At the r²SCAN level, hexagonal MnAu3 (P63/mmc) (remark: not the ground state) shows a magnetization M of 1.13 μB/atom. At the PBEsol level, the (010) surface of monoclinic Y2Fe2CSn2 (C2/m) (film 6.1 angstroms in thickness) shows a magnetization M of 0.38 μB/atom. At the r²SCAN level, the (100) surface of orthorhombic MoMn2B4 (Immm) (film 6.0 angstroms in thickness) shows a magnetization M of 0.67 μB/atom. At the PBEsol level, monoclinic Fe3Co2Ni7 (C2) shows a magnetization M of 1.29 μB/atom. At the r2SCAN+rVV10 level, the (010) surface of monoclinic Ga2V2O7 (C2/m) (film 4.3 angstroms in thickness) shows a magnetization M of 0.18 μB/atom. According to LDA, a two-dimensional crystal of rhombohedral CrSiTe3 (R-3) (1L) has a magnetization M of 0.60 μB/atom. At the HSE12 level, tetragonal Mg3MnO4 (I4/mmm) (remark: not the ground state) shows a magnetization M of 0.62 μB/atom. According to r²SCAN, the (001) surface of monoclinic UCrO4 (P21/c) (film 5.3 angstroms in thickness) (remark: doubtful) has a magnetization M of 0.33 μB/atom. At the SCAN level, Fe6SiSnGe (P-6) shows a magnetization M of 1.46 μB/atom. At the HSE06+D3(BJ) level, a two-dimensional crystal of monoclinic PVS4 (C2/m) (2 ML) shows a magnetization M of 0.33 μB/atom. At the HSE06 level, the (11-20) surface of rhombohedral CoRhF6 (R-3) (film 5.0 angstroms in thickness) shows a magnetization M of 0.50 μB/atom. At the PBEsol level, the (010) surface of Ca2CoTeO6 (P21/c) (11.2 Å film) shows a magnetization M of 0.40 μB/atom. According to r²SCAN, a thin (11-20)-oriented layer of BaSrCuGe (ca. 9 Å thick, in the ordered crystal's own setting, outermost Ba sites occupied by La) has a magnetization M of 0.12 μB/atom. According to PBEsol, tetragonal RbGdTe4 (P4/nbm) has a magnetization M of 1.16 μB/atom. According to LDA, the (110) surface of orthorhombic Pt3Ni (Pmmm) (film 6.6 angstroms in thickness) has a magnetization M of 0.42 μB/atom. According to rev-vdW-DF2, VSnSe4 (P2/m) has a magnetization M of 0.11 μB/atom. At the r²SCAN level, the (0001) surface of rhombohedral NbCo2Ni (R-3m) (film 6.2 angstroms in thickness) shows a magnetization M of 0.38 μB/atom. According to LDA, the (10-10) surface of trigonal Rb2LiCrBr6 (P-3m1) (film 12.6 angstroms in thickness) has a magnetization M of 0.30 μB/atom. At the rVV10 level, monoclinic ZrVSe4 (P2/m) shows a magnetization M of 0.19 μB/atom. According to LDA, Mg4Co3IrSn4 (I-42m) has a magnetization M of 0.03 μB/atom. At the r²SCAN level, Li2IrCl6 (R-3) shows a magnetization M of 0.11 μB/atom. At the rMS-RPBEl level, the (010) surface of monoclinic MgV2Se4 (C2/m) (film 5.1 angstroms in thickness) shows a magnetization M of 0.19 μB/atom. According to PBEsol, the (10-10) surface of trigonal Mn2Ga2Si (P-3m1) (film 10.4 angstroms in thickness) has a magnetization M of 0.81 μB/atom. At the PBEsol level, the (100) surface of tetragonal Sr2CoTcO6 (I4/m) (film 5.5 angstroms in thickness) (remark: not the ground state) shows a magnetization M of 0.20 μB/atom.